First-principles data

r²SCAN run on orthorhombic PrNiGe3 (Cmmm) finished: density ρ = 7.33 g/cm³, energy above the convex hull of competing phases = 7 meV atom⁻¹, density of states at the Fermi energy = 0.27 per eV per atom
r²SCAN+rVV10 run on monoclinic K3NaZr2Te6 (C2/m) finished: density ρ = 4.53 g/cm³, atomization energy per atom = 3.77 eV per atom
GGA-PBEsol run on TaRu3 (Pm-3m) finished: density ρ = 14.04 g/cm³, energy above the convex hull of competing phases = 39 meV atom⁻¹, density of states at the Fermi energy = 1.06 per eV per atom
r²SCAN+U+rVV10 run on tetragonal cobaltous chloride (P42/nmc) finished: density ρ = 3.03 g/cm³ [measured: CoCl2 (CdCl2 type, R-3m): density = 3.356 g/cm³]
r²SCAN+rVV10 run on Bi8W7Se8S18 (P3), no spin finished: density ρ = 6.98 g/cm³, atomization energy per atom = 4.46 eV per atom
r²SCAN+rVV10 run on orthorhombic K2HfO3 (Immm) finished: density ρ = 5.72 g/cm³, energy above the convex hull of competing phases = 189 meV atom⁻¹, atomization energy per atom = 5.45 eV per atom
r²SCAN run on trigonal CsTh2Al4Si6 (P-3m1) finished: density ρ = 4.84 g/cm³, atomization energy per atom = 4.56 eV per atom, density of states at the Fermi energy = 0.196 per eV per atom
r²SCAN+rVV10 run on trigonal Sc3SbTe3 (P-3) finished: density ρ = 5.34 g/cm³, energy above the convex hull of competing phases = 4 meV atom⁻¹, atomization energy per atom = 4.63 eV per atom, density of states at the Fermi energy = 0.09 per eV per atom
r²SCAN run on monoclinic Ag23SnTcSb7O32 (C2) finished: density ρ = 7.56 g/cm³, energy above the convex hull of competing phases = 86 meV atom⁻¹, atomization energy per atom = 3.66 eV per atom, density of states at the Fermi energy = 0.00 per eV per atom
r²SCAN run on monoclinic Ga3SeS2 (Cm), no spin finished: density ρ = 4.12 g/cm³, atomization energy per atom = 3.56 eV per atom
r²SCAN run on NiGa32As32 (R3m) finished: density ρ = 5.32 g/cm³, energy above the convex hull of competing phases = 28 meV atom⁻¹, atomization energy per atom = 3.30 eV per atom
r²SCAN run on rutile GeO2 (P42/mnm) finished: density ρ = 6.19 g/cm³, energy above the convex hull of competing phases = -471 meV atom⁻¹, atomization energy per atom = 4.97 eV per atom [measured: density = 6.279 g/cm³ (rutile structure, 298 K), cohesive energy = 340.9 kcal/mol (rutile)]
r²SCAN run on monoclinic AgAl24O36 (P2/m) finished: density ρ = 3.33 g/cm³, atomization energy per atom = 6.28 eV per atom
r²SCAN run on Tl2CdO2 (R-3m) finished: density ρ = 9.05 g/cm³, energy above the convex hull of competing phases = 18 meV atom⁻¹, atomization energy per atom = 3.07 eV per atom
r²SCAN run on trigonal Zr5HgCdPbB8 (P3m1) finished: density ρ = 8.12 g/cm³, energy above the convex hull of competing phases = 42 meV atom⁻¹, atomization energy per atom = 5.95 eV per atom, density of states at the Fermi energy = 0.21 per eV per atom
r²SCAN run on trigonal SrInGe4N7 (P31c), no spin finished: density ρ = 5.94 g/cm³, atomization energy per atom = 4.44 eV per atom
r²SCAN+rVV10 run on triclinic terbium digermanate (P1) finished: density ρ = 6.89 g/cm³, energy above the convex hull of competing phases = 42 meV atom⁻¹
r²SCAN+rVV10 run on tetragonal Na2Zn7Sn2As8 (P-4m2) finished: density ρ = 5.33 g/cm³, energy above the convex hull of competing phases = 15 meV atom⁻¹, atomization energy per atom = 2.71 eV per atom
r²SCAN+rVV10 run on monoclinic Os2As2TeSe (P21) finished: density ρ = 10.75 g/cm³, atomization energy per atom = 5.00 eV per atom
r²SCAN run on cubic Pb(CO3)2 (Pa-3) finished: density ρ = 4.78 g/cm³, energy above the convex hull of competing phases = 67 meV atom⁻¹, atomization energy per atom = 5.12 eV per atom
r²SCAN0 run on BaZn7Pd8F48 (R-3) finished: density ρ = 4.89 g/cm³
r²SCAN run on monoclinic Mg5InSb4 (Cm) finished: density ρ = 4.44 g/cm³, atomization energy per atom = 2.51 eV per atom, density of states at the Fermi energy = 0.117 per eV per atom
r²SCAN+U+rVV10 run on tetragonal Ti2VO6 (P42/mnm) finished: density ρ = 4.40 g/cm³, energy above the convex hull of competing phases = 19 meV atom⁻¹
r²SCAN run on Ba35GeO36 (P3m1) finished: density ρ = 6.07 g/cm³, energy above the convex hull of competing phases = 70 meV atom⁻¹, atomization energy per atom = 5.13 eV per atom
vdW-DF-cx run on GeNF (P-3m1) finished: density ρ = 4.38 g/cm³, energy above the convex hull of competing phases = 100 meV atom⁻¹
r²SCAN run on rhombohedral Ta4BSe8 (R3m) finished: density ρ = 8.54 g/cm³, energy above the convex hull of competing phases = 176 meV atom⁻¹, atomization energy per atom = 5.16 eV per atom
r²SCAN run on cubic Cs2Ca2(SO4)3 (P213) finished: density ρ = 3.40 g/cm³, energy above the convex hull of competing phases = -8 meV atom⁻¹, atomization energy per atom = 4.82 eV per atom
r²SCAN run on Mn2Pd (Immm) finished: density ρ = 8.12 g/cm³, atomization energy per atom = 3.87 eV per atom, density of states at the Fermi energy = 0.591 per eV per atom
r²SCAN+rVV10 run on orthorhombic NaNd12Te14 (Pmm2) finished: density ρ = 6.50 g/cm³, energy above the convex hull of competing phases = 38 meV atom⁻¹, density of states at the Fermi energy = 0.47 per eV per atom
r²SCAN run on monoclinic Ni2Cu4Sn5 (C2/c) finished: density ρ = 8.60 g/cm³, energy above the convex hull of competing phases = 9 meV atom⁻¹, atomization energy per atom = 3.80 eV per atom, density of states at the Fermi energy = 0.31 per eV per atom
r²SCAN+rVV10 run on orthorhombic BaAg2SiSe4 (Ama2) finished: density ρ = 5.43 g/cm³, energy above the convex hull of competing phases = 19 meV atom⁻¹, atomization energy per atom = 3.92 eV per atom [measured: BaAg2SiSe4 (tetragonal, I-42m): density = 5.631 g/cm³ (calculated from X-ray cell)]
r²SCAN+U run on triclinic Co2Mn4O11 (P-1) finished: density ρ = 5.52 g/cm³, energy above the convex hull of competing phases = 42 meV atom⁻¹